First-principles data

formula & symmetry & functional & nearest neighbours (Si–Si) [Å] & nearest neighbours (Y–Si) [Å] & nearest neighbours (Y–In) [Å] \\
\hline
Y₅In₂Si₂ & Cmce & DFT (r2SCAN) & 2.62 & 2.93 & 3.13 \\